With rev-vdW-DF2, we obtain for the band of the antisymmetric N-C stretch of CH3 bonded to N (mixed with the skeletal bend at Si bonded to N and three Si; rock of CH3 bonded to N; one mode per cell) at the reacting site after the step SiMe3(NMe2) → SiMe3* + NMe2* on adsorbate-free Si(100) with tilted dimers in a p(2×2) arrangement (in-plane cell area of 1.2 nm²) (remark: the product may have lower forms) a ν̃_harm of 1161 1/cm.
Calculations on the band of the Al-O stretch of OH bonded to Al (mixed with the motion of the slab's own bonds; 5 modes per cell) on α-Al<sub>2</sub>O<sub>3</sub>(1-102) (hydroxylated, terminal OH: 4.1 nm⁻², bridging OH: 4.1 nm⁻²) (in-plane cell area of 1.2 nm²) with rev-vdW-DF2 (remark: such values missed their lab check in r2SCAN+rVV10) yield an intensity-weighted ⟨ν̃_harm⟩ of 656 1/cm.